Calculated properties

We ran DFT-PBEsol on Lu2YAlO6 (I4/m) (same cell size and shape as Lu2ScAlO6) and found that its ⟨d_NN⟩ is 1.934 Å and its mean distance between the yttrium site and the 6 closest atoms is 2.099 Å. When CaZn2P2 (P-3m1) (+1.5% biaxial (11-20) strain at constant perpendicular cell length) is calculated with DFT-PBEsol, the ⟨d_NN⟩ is 2.522 Å, the shortest Zn–neighbor distance in the first coordination shell is 2.421 Å and the distance from zinc to the furthest atom in its first coordination sphere is 2.525 Å. We ran DFT (r2SCAN) on Re3B (Cmcm) (-2.25% biaxial (001) strain at constant perpendicular cell length) and found that its ⟨d_NN⟩ is 2.191 Å, its shortest Re–neighbor distance in the first coordination shell is 2.178 Å and its distance from rhenium to the furthest atom in its first coordination sphere is 2.204 Å. We ran DFT (r2SCAN) on ScGaO3 (R32) (same cell size and shape as ScAlO3) and found that its ⟨d_NN⟩ is 1.959 Å and its mean distance between the gallium site and the 6 closest atoms is 1.984 Å.